DFT results

PET-OMat-S (machine-learned potential) predicts that rhombohedral TiTa4C5 in R-3m has a compression modulus of 300 GPa.
r2SCAN meta-GGA predicts that orthorhombic NiPd6Co2 in Fmmm has a V/N of 13.8 Å^3/atom.
r2SCAN meta-GGA gives monoclinic BiCu3Se4 in C2/m a calculated electronic band gap of 0.00 eV.
r2SCAN meta-GGA gives Ta3TiW2C3 in P3m1 a V/N of 13.2 Å^3/atom.
MACE-MPA-0 (machine-learned potential) gives tetragonal CuAg5 in P4/mmm a V/N of 17.0 Å^3/atom.
HSE06 hybrid DFT gives SnCd5Se5Te in P2/m (at 3 GPa) a density of states N(E) averaged over approximately EF ± 0.4 eV of 0.082 states/eV per atom.
TM gives cubic FeMnNbSc in P-43m a net magnetic moment μ of 0.02 Bohr magnetons per atom.
DFT (PBEsol) gives Mn3Pd in I4/mmm (on the lattice of Mn3Co) a calculated electronic band gap of 0.00 eV.
rSCAN predicts that Ti2CrRu in Fm-3m has a ΔHf of -0.38 eV atom⁻¹.
r2SCAN meta-GGA predicts that rhombohedral Al3Cu3Ru in R3m has a density of states N(E) averaged over approximately EF ± 0.2 eV of 0.507 states/eV per atom.
DFT (PBEsol) predicts that cubic CoFeMoGe in F-43m has a ΔHf of -0.02 eV atom⁻¹.
WC predicts that VCrFe4 in F-43m (remark: doubtful) has a density of states N(E) averaged over approximately EF ± 0.2 eV of 1.173 states/eV per atom, a spin polarisation of the electronic states near the Fermi level of 4.14 % and a maximum spin magnetic moment on a single atom of 2.460 μB.
HISS gives orthorhombic Ni3Sb2 in Ibam (+1% biaxial strain in the (001) plane) a density of states N(E) averaged over approximately EF ± 0.2 eV of 0.296 states/eV per atom, an elastic strain energy of 2.020 meV per atom and an average in-plane stress (tensile positive) of 2.123 GPa.
vdW-DF2 predicts that tetragonal Ni4Co15Fe in P4/mmm (remark: doubtful: it includes the strain energy of another functional's geometry) has a ΔHf of 0.06 eV atom⁻¹.
PET-OMat-S (machine-learned potential) predicts that cubic MoNb in Pm-3m has a longitudinal sound speed in the polycrystalline material of 5.551 km s⁻¹, a polycrystalline transverse sound velocity of 2.454 km s⁻¹ and a ΘD (elastic) of 321.1 K. In experiments on Nb0.5Mo0.5 (alloy, bcc, Im-3m), the Debye temperature is 380 K (calorimetric).
PET-OMAD-S (machine-learned potential) predicts that orthorhombic GeSc2S4 in Cmme has an arithmetic mean of the Voigt and Reuss shear moduli of 45.10 GPa, a Hill-averaged Young's modulus of 111.5 GPa, a maximum phonon frequency at Γ (simulation cell) of 335.5 cm-1, a polycrystalline Poisson's ratio ν (Hill average) of 0.236, a longitudinal sound speed in the polycrystalline material of 6.133 km s⁻¹ and a polycrystalline transverse sound velocity of 3.604 km s⁻¹.
r2SCAN+D3(BJ)-ATM predicts that orthorhombic Au2GeO3 in Imm2 has a calculated electronic band gap of 0.00 eV.
DFT (PBEsol) gives orthorhombic AlGa6N3As4 in Imm2 a V/N of 17.2 Å^3/atom.
r2SCAN meta-GGA predicts that CoPtSi4 in P4/mmm has a calculated electronic band gap of 0.00 eV.
DFT (PBEsol) predicts that L10 iron palladium (spins up-up-down) has an average distance from each atom to its closest neighbor of 2.644 Å.
SevenNet-0 (machine-learned potential) predicts that orthorhombic CrRuSb2 in Pmc2_1 has a lowest q = 0 optical phonon frequency ν_opt (minus sign if imaginary) of 59.30 cm-1.
GAM predicts that monoclinic GeClBr in C2/m (at 2 GPa) has a CBM effective mass of 0.44 m_0.
r2SCAN meta-GGA gives cubic Laves phase Ni2Pu a density of states N(E) averaged over approximately EF ± 0.2 eV of 1.409 states/eV per atom, a spin polarisation of the electronic states near the Fermi level of 67.62 % and a maximum spin magnetic moment on a single atom of 4.886 μB.
r2SCAN meta-GGA gives tetragonal GaMn in I-4m2 (remark: not the ground state) a density of states N(E) averaged over approximately EF ± 0.4 eV of 0.541 states/eV per atom and a maximum spin magnetic moment on a single atom of 3.243 μB.